Calculated properties

clean (111) surface of copper, bis(cyclopentadienyl)ruthenium adsorbed on a full inhibitor layer of butanethiol (bound by BuSH → C4H9S* + ½ H2; 6.1 per nm²), less one molecule per cell,, 1.48 nm² surface unit cell, gas-phase pressure of 10 Pa by transition-state theory on r2SCAN+rVV10 (remark: not checked against measurements; with estimated vibrations) => lg θ_eq for molecular adsorption at 250 °C, with no reactions considered -8.4
bare TiN(100) surface, WF6 adsorbed on a full inhibitor layer of acetylacetone (enol) (bound by Hacac → C5H7O2* + ½ H2; 3.4 per nm²), less one molecule per cell,, 1.78 nm² surface unit cell, gas-phase pressure of 10 Pa by transition-state theory on rev-vdW-DF2//r2SCAN+rVV10 (remark: not checked against measurements; it binds more strongly between the inhibitors; its electronic state is in doubt; the adsorbed precursor is ionized, so this holds only at about one per cell; with estimated vibrations) => lg θ_eq for molecular adsorption at 400 °C, with no reactions considered -4.9
clean (110) surface of molybdenum, HfCl4 adsorbed on a full inhibitor layer of pyridine (bound by pyridine → C5H4N* + ½ H2; 4.6 per nm²), less one molecule per cell,, 1.54 nm² surface unit cell, gas-phase pressure of 10 Pa by transition-state theory on optB88-vdW//r2SCAN+rVV10 (remark: not checked against measurements; the inhibitors move aside, over an unknown barrier; with estimated vibrations) => lg θ_eq for molecular adsorption at 250 °C, with no reactions considered -1.2
amorphous SiO2 with 4.1 OH per 100 Å² of surface, MoO2Cl2 adsorbed on a full inhibitor layer of 1,2,4-triazole (bound by triazole + OH* → C2H2N3* + H2O; 3.4 per nm²), less one molecule per cell,, 1.45 nm² surface unit cell, gas-phase pressure of 10 Pa by transition-state theory on ωB97M-V//r2SCAN+rVV10 (remark: not checked against measurements; one patch of a glass that a learned potential made; the slab has a lower form; with estimated vibrations) => lg θ_eq for molecular adsorption at 400 °C, with no reactions considered -4.9
amorphous Al2O3 with 7.2 OH per 100 Å² of surface, isopropanol adsorbed, 1.11 nm² surface unit cell, gas-phase pressure of 10 Pa by transition-state theory on ωB97M-V//r2SCAN+rVV10 (remark: not checked against measurements; one patch of a glass that a learned potential made; the slab has a lower form) => lg θ_eq for molecular adsorption at 250 °C, with no reactions considered -1.8
bare Ru(0001), tricarbonyl(1,3-cyclohexadiene)ruthenium adsorbed on a full inhibitor layer of butanal (bound by butanal → C4H7O* + ½ H2; 3.8 per nm²), 1.57 nm² cell, gas at 10 Pa by transition-state theory on r2SCAN+rVV10 (remark: not checked against measurements; with estimated vibrations) => lg θ_eq for molecular adsorption at 250 °C, with no reactions considered -7.7
bare W(110), (tert-butylimido)tris(dimethylamido)tantalum adsorbed on a full inhibitor layer of (dimethylamino)trimethylsilane (bound by SiMe3(NMe2) → SiC5H14N* + ½ H2; 2.0 per nm²), 1.48 nm² cell, gas at 10 Pa by transition-state theory on optB88-vdW//r2SCAN+rVV10 (remark: not checked against measurements; with estimated vibrations) => lg θ_eq for molecular adsorption at 250 °C, with no reactions considered -7.4
β-phase Si3N4(0001) covered by 6.0 OH and 6.0 NH per nm², acetylacetone (enol) adsorbed, 1.50 nm² surface unit cell, gas-phase pressure of 10 Pa by transition-state theory on optB88-vdW//r2SCAN+rVV10 (remark: not checked against measurements; the slab has a lower form) => lg θ_eq for molecular adsorption at 250 °C, with no reactions considered -5.3
amorphous HfO2 with 6.7 OH per 100 Å² of surface, dimethylbis(methylcyclopentadienyl)hafnium adsorbed on a full inhibitor layer of bis(dimethylamino)dimethylsilane (bound by SiMe2(NMe2)2 + H* → SiC4H12N* + C2H7N; 1.7 per nm²), 1.19 nm² surface unit cell, gas-phase pressure of 10 Pa by transition-state theory on HSE06-D3(BJ)//r2SCAN+rVV10 (remark: not checked against measurements; crowded by its periodic images; one patch of a glass that a learned potential made; with estimated vibrations) => lg θ_eq for molecular adsorption at 250 °C, with no reactions considered -7.5